Computed values

Q: What does r2SCAN give for Ta8Rh (R-3)?
A: The volume is 17.5 A^3/atom.

Q: What does r2SCAN give for YSeS (Immm)?
A: The formation enthalpy is -1.93 eV/atom.

Q: What does r2SCAN+rVV10 give for HgTl2Sb (P4/mmm, No. 123)?
A: The volume is 27.6 A^3/atom.

Task: estimate the r2SCAN+rVV10, against HSE06's band edges result for interstitial Cl in C2F6 (C2/m).
Answer: donor ionization energy ΔED from the conduction band edge 9.70 eV, acceptor ionisation energy (EA − EV) 5.99 eV and deepest defect level measured from the nearest band edge 5.18 eV

Task: estimate the r2SCAN result for TaMoB (Cmcm).
Answer: elongation of the Wulff shape 1, equilibrium morphology flatness 1.04, largest {hkl} Wulff area fraction 32 %, average surface energy of the equilibrium crystal shape 3.36 J m⁻², formation energy at a particle size of 5 nm -0.264 eV/atom and degree of sphericity of the equilibrium crystal habit 0.96

Task: estimate the r2SCAN result for the (10-17) InGeTe2 surface (R-3m, No. 166).
Answer: surface energy σ 0.22 J m⁻²

Q: What does r2SCAN give for Fe2Ni5Ga (Fmmm, No. 69)?
A: The bulk modulus K is 197 GPa.

Q: What does HSE06 give for CaZrP2 (I4_1/amd, No. 141)?
A: The theoretical Eg is 0.00 eV.

Q: What does HSE06 give for Tl2Cu2SnTe4 (Fmm2, No. 42)?
A: The theoretical Eg is 0.82 eV.

Q: What does r2SCAN give for willemite-type zinc germanate?
A: The crystallographic density Dx is 4.78 g/cm^3, the energy above the convex hull of competing phases is 8 meV atom⁻¹ and the cohesive energy of the solid is 4.34 eV/atom.
Experiment gives it a density of 4.82 g/cm³ (hexagonal).

Task: estimate the r2SCAN result for Ho4Pd10Ga21 (C2/m).
Answer: crystallographic density Dx 9.01 g/cm^3, energy above the convex hull of competing phases -4 meV atom⁻¹ and DOS at the Fermi level 0.27 per eV per atom

Q: What does r2SCAN give for Pd3Se8 (R-3, No. 148)?
A: The magnetic moment is 0.00 μB per atom.